adsorbate-free wurtzite-structure ZnO(10-10), ordered monolayer of the phosphonic acid C2H7O3P (R-PO(OH)2 → RPO3H* + H*, R = ethyl, H* on a surface anion), 3.98 molecules per nm², 2 per cell; rev-vdW-DF2 (remark: this kind of calculation missed its lab check; a proton has passed between the heads, so the equation gives their average form); monolayer thickness (from the uncoated surface's top atom to the molecules', not counting H): 4.8 Å
clean rhodium (111) surface, ordered monolayer of the phosphonic acid C7H9O3P (R-PO(OH)2 → RPO3H* + ½ H2, R = benzyl), 4.6 molecules per nm², 2 per cell; rev-vdW-DF2 (remark: this kind of calculation missed its lab check); monolayer thickness (from the uncoated surface's top atom to the molecules', not counting H): 7.8 Å